First-principles data

The band of the torsion of CH3 bonded to N (3 modes per cell) at the reacting site before the step O-Hf(C5H5)(NMe2)2* → O-HfH(C5H5)(NMe2)* + MeN=CH2 (earlier: HfCp(NMe2)3 binds at O-H and loses NMe2 as HNMe2) on α-cristobalite SiO2(101) surface with 4.9 single silanol groups per nm² (1.6 nm² cell) was studied in r²SCAN+rVV10 (remark: such values missed their lab check in r2SCAN+rVV10; less sure, as it couples to atoms that were held), where its lowest harmonic frequency in the band equals 302 cm-1, its upper end of the band's harmonic frequency range equals 346 cm-1, its ν̃_harm (E ⊥ surface) equals 336 cm-1 and its ω_harm (E ∥ surface) equals 310 cm-1.